According to DD-PBE0 on HSE06 geometries, the complex formed by C incorporated on the N sublattice and Zr incorporated on the Al sublattice in AlN (charge -1, spin 1/2, about Cs symmetry, nucleus: N with 4 Al at 1.89 to 1.91 Å, 3.52 Å from the atom with the most spin) (remark: rough, as it's sensitive to the k-mesh) has an isotropic ¹⁴N hfcc of 4.49 MHz and a nitrogen-14 anisotropic hyperfine parameter (A∥ − a)/2 of 0.23 MHz.